First-principles data

## binding of neutral C2H6O2 to [TaO(OH)3(H2O)2] in water yielding [Ta(C2H4O2)(OH)3(H2O)] and 2 H2O, ligand, in any protonation state: ethylene glycol
r2SCAN-D4/SMD//B3LYP-D4 with no outer waters results
remark: not checked against measurements, and ωB97M-V/SMD's mean absolute error on binding constants is 8.1 log units
log10 equilibrium constant (25 °C): 5.5

## gaseous Ta(NMe2)⁺, quartet, cation of: (dimethylamido)tantalum
ωB97X-D3(BJ) results
remark: a ground state's spin is unsure
zero-point vibrational energy: 2.231 eV

## the gas-phase reaction Zr(NEt2)(OMe)3 → Zr(NHEt)(OMe)3 + C2H4
PBE0-D3(BJ) results
magnitude of the imaginary vibrational frequency at the first-order saddle point: 911 cm^-1
transition-state C-H bond length (bond being broken): 1.726 angstrom
transition-state N-C bond length (bond being broken): 1.537 angstrom
length of the incipient N-H bond at the first-order saddle point: 1.144 angstrom

## gaseous PtS2, name: platinum disulfide
ωB97M-V//ωB97X-D3(BJ) results
remark: spin-contaminated
S–T gap E_triplet − E_singlet (without ZPVE): 0.47 eV

## 4H-SiC (P63mc), N on C's site next to interstitial H, 4H polytype, charge 0, Cs symmetry, atom: the defect's N, with 4 Si and 1 H as neighbours
r²SCAN results
largest eigenvalue of the on-site force-constant matrix (all other atoms held fixed): 22.2 eV/Å²
on-site IFC (intermediate axis, other atoms fixed): 21.9 eV/Å²
on-site force constant along the softest direction (all other atoms fixed): 15.9 eV/Å²

## EtSH adsorbed on bare bixbyite In2O3(111), adsorbed without dissociation, 0.56/nm²
r2SCAN+rVV10 results
remark: at best metastable, as a reacted form is lower in r2SCAN+rVV10
shortest bond from adsorbate S to surface In: 2.81 angstrom
S-H(ads)···O hydrogen bond length (shortest, H···O): 2.18 angstrom
largest adsorption-induced change in S-H bond length: 0.022 angstrom

## H2O/2OH defect from one additional water molecule in amorphous In-Ga-Zn-O (cation composition 1:2:1), at a site beside a void where it rests at charge 0 as two hydroxyls, with O bonded to Zn at 2.02 Å, Ga at 2.05 Å, Ga at 2.05 Å, and O bonded to Zn at 2.03 Å, In at 2.12 Å
DD-PBE0 results
remark: a learned potential made the glass; not checked against measurements, and a related check on crystals missed; one site in one model
energy of the hydroxyl pair with respect to the undissociated molecule: -0.47 eV

## NH3 adsorbed on Ru(0001) precovered with 0.6 cymene per nm², 1.59 nm² cell, cymene: p-cymene
r2SCAN+rVV10//rev-vdW-DF2 results
remark: the same calculation in rev-vdW-DF2 missed its lab check on clean surfaces; the clean surface's cell may differ in width
coverage-induced change in adsorption energy from the clean surface (positive if weaker): 0.17 eV

## SrF2(111), reaction Sr(CH3)* + F* → Sr vacancy + SrF(CH3)(g) at a top Sr atom (originally bonded to 7 F), 1.29 nm² cell
ωB97M-V//r2SCAN+rVV10 results
remark: not checked against measurements
energy required for desorption of the etch product: 6.46 eV

## gas-phase reaction VO(NMe2)3 → VO(NMe2)2 + NMe2
ωB97M(2)//PBE0-D3(BJ) results
remark: not checked against measurements
bond dissociation enthalpy at 298 K: 308.1 kJ mol⁻¹

## amorphous In-Zn-O with In:Zn = 1:3, O atom (bonded to 1 In and 3 Zn; 3.56 Å from the defect) at interstitial H (charge +1; as a hydroxyl; nearest metals Zn at 2.3 Å, Zn at 2.4 Å, Zn at 2.4 Å, Zn at 2.6 Å and Zn at 2.6 Å)
HSE06 on r2SCAN geometries results
remark: such values missed their lab check; a learned potential made the glass
oxygen-17 quadrupolar coupling C_Q: -2.36 MHz

## bare Co(0001) surface, reaction Ru(EtCp)2 → Ru(EtCp)* + EtCp* (Ru(EtCp)2 = bis(ethylcyclopentadienyl)ruthenium) at a full inhibitor layer of 3-hexyne (bound by hexyne → C6H9* + ½ H2; 3.4 per nm²), less one molecule per cell,, lateral cell area: 1.47 nm²
rev-vdW-DF2//r2SCAN+rVV10 results
remark: not checked against measurements; from a constrained structure, not a true saddle
transition-state energy referenced to the reactants at infinite separation: 2.20 eV
surface reaction barrier starting from the adsorbed state: 2.92 eV
TS energy on the inhibited surface relative to that on the uninhibited surface, each at its best site: 2.59 eV

## the gas-phase ligand exchange MoOCl4 + AlH(CH3)2 → MoH(O)Cl3 + Al(CH3)2Cl
CCSD(T)//ωB97X-D3(BJ) results
remark: not checked against measurements
enthalpy of reaction at 298 K: -124.5 kJ mol⁻¹

## the gas-phase dissociation GaH2Et → GaH2 + C2H5
PBE0-D3(BJ)//ωB97X-D3(BJ) results
remark: not checked against measurements
energy required to break the bond at T = 0 K: 2.89 eV

## amorphous Ga2O3, Ga atom (neighbours O at 1.82, 1.85, 1.88 and 1.88 Å; nearest metal Ga at 2.87 Å; 4.81 Å from the defect) at interstitial H (charge 0; as a hydroxyl; nearest metals Ga at 2.1 Å, Ga at 2.4 Å, Ga at 2.6 Å, Ga at 2.9 Å and Ga at 3.4 Å)
r²SCAN results
remark: a learned potential made the glass; this form is never the stable one in HSE06
s-orbital spin population in the atom's PAW sphere: 0.002 electrons
p-projected spin density integrated over the atomic PAW sphere: 0.003 electrons
d-projected spin population within the atomic PAW sphere: 0.002 electrons

## gas-phase dissociative ionization e⁻ + GaHMeCl → GaHMe⁺ + Cl + 2 e⁻
PBE0-D3(BJ)//ωB97X-D3(BJ) results
remark: not checked against measurements
thermochemical reaction threshold ΔE(0 K): 11.03 eV

## Al–CH3 bond cleavage in adsorbed Al(CH3), giving Al* + CH3*, on Al/Ir-terminated IrAl(110)
rev-vdW-DF2 results
remark: this method missed its lab check; the barrier may be too low, as DFT didn't follow the whole path
ETS − EIS, with the adsorbed reactant as initial state: 1.61 eV

## single cesium adatom on suspended monolayer WS2 (1H polytype) without defects
rev-vdW-DF2 on r2SCAN+rVV10 geometries results
remark: not checked against measurements
out-of-plane migration barrier through the layer from the landing site: 14.74 eV
through-sheet diffusion barrier from the deepest site: 14.76 eV

## vacant O site near the boundary between non-crystalline Al2O3 and non-crystalline In3GaZn2O8, 0.6 Å into the amorphous In3GaZn2O8 from interface 2, total charge 0, reaction: the O vacancy + H2 → 2 H on its cations
HSE06 results
remark: one path at one site in one model; an end point may not be fully relaxed; the path dips below its end; the products have a lower arrangement; not checked against measurements
Ea,rev: 1.07 eV
ΔE = E_final − E_initial: -0.46 eV

## Be (P63/mmc), cleavage on the (10-11) plane, cut between atomic planes 1.43 Å apart
RPBE on rescaled r2SCAN geometries results
remark: not checked against measurements
ideal work of separation to form two surfaces relaxed with (1×1) periodicity: 3.53 J/m²
unrelaxed work of separation (both surfaces combined): 3.63 J/m²
peak cohesive stress in unrelaxed cleavage, approximated by the stress at r2SCAN's peak-stress opening: 34.4 GPa

## tetragonal (P42/nmc) Hf0.5Zr0.5O2 with La on 12.5% of the cation sites and Nb on 12.5% of the cation sites, stress-free, one quasi-random Hf12Zr12La4Nb4O64 cell
r2SCAN+rVV10 results
cell volume normalised by the number of cation sites: 34.72 Å3

## β-Ga2O3:Ta (C2/m) with [Ta] = 3.2×10²¹ cm⁻³ (8.33% of the Ga sites), periodic array of neutral dopants, site beside 6 O, at the undoped r2SCAN lattice
r²SCAN results
remark: not checked against measurements; dopant states pin the Fermi level, so the carrier count is an estimate
SOC-induced change in EF − E_CBM (undoped host, rigid-band approximation, same electron concentration): -0.001 eV

## antifluorite diiridium phosphide
r2SCAN + spin-orbit coupling results
remark: not checked against measurements; the lattice has imaginary phonons at 295 K in one or more functionals
ρ₀λ figure of merit in the constant-mean-free-path approximation: 9.42 ×10⁻¹⁶ Ω m²

## fragmentation of gaseous RhF(CO)3⁺ to Rh(CO)3⁺ and a neutral F atom
ωB97M-V//ωB97X-D3(BJ) results
remark: not checked against measurements
energy of dissociation at 0 K: 2.68 eV